First-principles data

- hydrogen abstraction from CH₃OH* by hfac* yielding CH₃O* and Hhfac* on the (100) face of iridium, Hhfac: hexafluoroacetylacetone (enol), hfac: hexafluoroacetylacetonate: rev-vdW-DF2 (remark: not checked against measurements) reaction energy (each species adsorbed separately) -0.34 eV
- Ge(100)-(2×1), with one H on each dimer atom, etch step (*Ge)2(*GeH)Ge• + FNO(g) → (*Ge)2(*GeH)GeF + NO(g) (the dangling bond taking F from FNO), 1.28 nm² cell: r²SCAN+rVV10 (remark: not checked against measurements) reaction energy (from the separated reactants to the separated products) -1.92 eV, reaction energy (from the separated reactants to the adsorbed products, before desorption) -2.17 eV, desorption energy of the gaseous product 0.25 eV
- SiCl* + H* → HCl* + Si* on an Co/Si-terminated CoSi₂(110) slab: rev-vdW-DF2 (remark: not checked against measurements) reaction energy (each species adsorbed separately) 1.51 eV
- Hf₂Si₂O₅N₂ in non-crystalline form, reaction Hf-O + HBr → Hf-Br + H-O of one molecule with one Hf-O bond, a single 2.09 Å bond taken as typical, Hf under attack has 5 Hf–O and 2 Hf–N bonds, leaving O bridges 3 Hf with angles of 99° and 132° to the attacked bond: r²SCAN+rVV10 (remark: this method missed its lab check on reaction energies; a learned potential made the glass; other bonds change too; the search is unsure in glasses with a metal; the molecule splits at another bond first; the attacked bond doesn't fully break) reaction energy (from the free gas and the empty glass, negative if favourable) 1.75 eV
- fluorinated β-Ga2O3(010), with 11.6 F per nm², ligand transfer F* + GeCl4 → Cl* + GeFCl3, which hands Cl to a top Ga atom (originally bonded to 3 F and 2 O), 1.37 nm² cell: r²SCAN+rVV10 (remark: not checked against measurements; the ligand ends on another atom; the surface is metastable, as it has a lower form) reaction energy (from the most strongly bound state found to the separated products) 1.12 eV
- Zn₂SiO₄ in non-crystalline form, reaction Si-O + NH3 → Si-NH2 + H-O of one molecule with one Si-O bond, single site chosen for a low-energy product: bond length 1.65 Å, Si under attack bound to 4 O, departing O bound to 1 Si and 2 Zn with angles of 119° and 123° to that bond: PBE0-D3(BJ) on r²SCAN+rVV10 geometries (remark: the same calculation in r2SCAN+rVV10 missed its lab check on reaction energies; a learned potential made the glass; other bonds change too; the search is unsure in glasses with a metal) reaction energy (from the free gas and the empty glass, negative if favourable) -0.32 eV
- dissociation of adsorbed HCOOH into adsorbed CHOH and O on Mo(321) with 1.2 preadsorbed ethylbenzene molecules per nm², 1.67 nm² cell, PhEt: ethylbenzene: optB88-vdW//rev-vdW-DF2 (remark: not checked against measurements) reaction energy (each species adsorbed separately) -1.20 eV
- decomposition CH₃NH₂* → CH₃* + NH₂* on CuAl(001) in its η2 phase (Al/Cu-terminated, axes b < c < a): r²SCAN+rVV10//rev-vdW-DF2 (remark: not checked against measurements) reaction energy (each species adsorbed separately) -0.90 eV